First-principles data

r2SCAN+rVV10 with HSE06 band edges predicts that monolayer α-In2Se3 (octahedral In down) on TiS2 (remark: this method failed a lab check: a barrier's change between two contacts, against spectra) has an electron barrier of 0.475 eV and a hole barrier of 1.06 eV. r2SCAN+rVV10 with HSE06 band edges gives an α-Al (110) contact to rhombohedral BaNiF6 (11-20) (remark: this method failed a lab check: a barrier's change between two metals on one substrate) an electron barrier of 0.517 eV and a hole barrier of 3.46 eV. r2SCAN+rVV10 with HSE06 band edges gives a C49 ZrSi2 (001) contact to TiO2 (100) [P42/mnm] (remark: this method failed a lab check: a barrier's change between two metals on one substrate) an electron barrier of 0.469 eV and a hole barrier of 2.91 eV. r2SCAN+rVV10 with HSE06 band edges predicts that P63/mmc TaS2(0001) on R-3m NaInSe2(10-14) (remark: this method failed a lab check: a barrier's change between two metals on one substrate) has an electron barrier of 1.59 eV and a hole barrier of 0.187 eV.